First-principles data

Sr2RuTiO6 (I4/m) was studied in DFT-PBE, where its N(EF) equals 0.213 states/eV per atom, its spin polarization near EF equals -94.67 % and its largest local spin magnetic moment μ_spin equals 1.354 Bohr magnetons. Within DFT (r2SCAN), Cu (copper) (I4/mmm) is found to have a density of states within about 0.2 eV of the Fermi energy of 0.287 states/eV per atom and an average electron speed at the Fermi level of 11.59 10⁵ m/s. WMoS3Se (P3m1) (+1.5% biaxial strain in the (0001) plane) was studied in PBE+D3(BJ), where its E_strained − E_unstrained equals 6.476 meV atom⁻¹ and its mean in-plane stress σ∥ (positive = tensile) equals 3.918 GPa. Within PET-MAD-S 1.6 (machine-learned potential), ordered Ge0.25Si0.75O2 (Fmm2) (at 3 gigapascals) is found to have an average volume per atom of 17.9 Å³/atom. 3R-tungsten(IV) sulfide was studied in PBE+D3(BJ), where its lowest Γ-point phonon frequency excluding acoustic modes (imaginary reported as negative) equals 295.9 1/cm. Within PET-MAD-S 1.6 (machine-learned potential), HfN (hafnium(III) nitride) (P63/mmc) (+0.8% uniaxial strain parallel to [0001]) (remark: without LO-TO splitting) is found to have a maximum zone-center phonon frequency (no LO-TO splitting) of 616 1/cm. Mn2AuZn (P4/mmm) was studied in DFT-PBEsol, where its lattice constant a equals 3.194 Å, its unit-cell parameter c equals 5.689 Å, its crystal density equals 10.65 g cm⁻³ and its mean nearest-neighbour distance equals 2.657 Å. Within DFT (LDA), GeBiSbTe4 (I-4m2) (remark: without LO-TO splitting) is found to have a maximum zone-center phonon frequency (no LO-TO splitting) of 111 1/cm. Ga4Al4NP7 (Cm) was studied in DFT (LDA), where its average volume per atom equals 18.6 Å³/atom. Sr2ZrGeO6 (Fm-3m) was studied in revPBE (remark: doubtful), where its hole conductivity effective mass (directional harmonic mean) equals 1.233 m0. V6Mn7Ga13 (R-3m) was studied in DFT-PBE, where its largest local spin magnetic moment μ_spin equals 1.640 Bohr magnetons. TiSSe (P3m1) (at the lattice parameters of SnSSe) was studied in DFT (LDA) (remark: doubtful: the gap is so narrow that the bands may be crossed or inverted), where its calculated energy gap equals 0.14 eV.